{"compound": "Y2Te2Se", "space_group": "P-3m1", "method": "r²SCAN+rVV10", "κL along a at 300 K (BTE, r2SCAN) [W/m·K]": 3.66, "lattice thermal cond. κ_latt ∥ b (T = 300 K, r2SCAN, Boltzmann eq.) [W/m·K]": 3.66, "κL,c(300 K) from DFT (r2SCAN) + phonon BTE [W/m·K]": 0.69, "r2SCAN BTE mean free path Λ50 at 50% thermal conductivity accumulation at 300 K [nm]": 31.2, "isotope-pure κph at T = 300 K, averaged over directions (BTE, r2SCAN) [W/m·K]": 2.70, "proportion of heat-carrying phonon scattering due to four-phonon interactions in an r2SCAN BTE calculation at 300 K [%]": 7.0}
{"compound": "YPdSi", "space_group": "Pmmn", "method": "DFT (r2SCAN)", "computed band gap [eV]": 0.00}
{"compound": "Cd3TeSe2", "space_group": "Fdd2", "method": "G₀W₀@r²SCAN, with spin-orbit coupling where it matters, at 300 K", "conduction-band density of states mass from G₀W₀ [m0]": 0.11}
{"compound": "Ba2Al2O5", "space_group": "Pbca", "system": "temperature: 300", "method": "DFT-PBEsol", "c-axis lattice thermal conductivity at 300 K (BTE, PBEsol) [W/m·K]": 1.48}
{"compound": "Sn3S2Cl2", "space_group": "C2/m", "method": "optB86b-vdW", "formation enthalpy [eV per atom]": -0.78}
{"compound": "wolframite-type ScTaO4", "space_group": "P2/c", "method": "Boltzmann equation in r²SCAN", "proportion of κL due to wave-like phonon tunnelling at 300 K (Boltzmann equation, r2SCAN) [%]": 4.00, "ratio of largest to smallest principal lattice thermal conductivity at 300 K from the phonon Boltzmann equation at the r²SCAN level": 1.76, "κ_lat along the lowest-conductivity axis (T = 300 K, BTE, r²SCAN) [W/m·K]": 6.75, "average phonon linewidth-to-frequency ratio at 300 K from the Boltzmann transport equation with r2SCAN [%]": 1.60, "average lattice thermal conductivity at 300 K from the Boltzmann transport equation with r2SCAN [W/m·K]": 9.46, "isotropically averaged lattice contribution to the thermal conductivity for a crystallite size of 20 nm at 300 K (DFT, r2SCAN) [W/m·K]": 4.01}
{"compound": "SrCaMnO4", "space_group": "I4mm", "method": "r²SCAN+U", "bulk elastic modulus [GPa]": 147}
{"compound": "Mg5Se4S", "space_group": "Cmc21", "method": "HSEsol", "formation enthalpy [eV per atom]": -1.44}
{"compound": "NiPdSi2", "space_group": "Pmc21", "system": "(120) slab, treated as non-magnetic", "method": "r²SCAN+rVV10", "specific surface energy [J m-2]": 1.81}
{"compound": "SrZnSb2", "space_group": "Pnma", "system": "(401) slab", "method": "DFT (r2SCAN)", "specific surface energy [J m-2]": 0.44}
{"compound": "Cr3O8", "space_group": "C2/m", "method": "r²SCAN+U+rVV10", "maximum phonon frequency ω_max at the Gamma point (no NAC) [cm^-1]": 1066, "strength of the most intense infrared absorption line normalised to the summed strength of all lines [%]": 27, "integrated molar absorption coefficient of the strongest IR line [km/mol per formula unit]": 5354, "volume-normalized sum of all IR mode intensities [km/mol per Å³]": 147.36, "frequency of the most intense IR-active mode [cm^-1]": 706}
{"compound": "Cu2SiTe3", "space_group": "Cc", "method": "Boltzmann equation in r²SCAN", "ratio of largest to smallest principal lattice thermal conductivity at 300 K from the phonon Boltzmann equation at the r²SCAN level": 1.06, "κ_lat along the lowest-conductivity axis (T = 300 K, BTE, r²SCAN) [W/m·K]": 6.14, "r2SCAN average phonon linewidth-to-frequency ratio at 300 K [%]": 1.3, "average lattice thermal conductivity at 300 K from the Boltzmann transport equation with r2SCAN [W/m·K]": 6.29}